First-principles data

Sc$_{4}$NaSe$_{5}$ [R3m, #160] was studied in DFT (PBEsol), where its formation energy equals -1.65 eV/atom.